Compound; Space group; Method; Density of states within about 0.4 eV of the Fermi level [states/eV per atom]
HgPd5As; P4/mmm, #123; HSE06; 0.288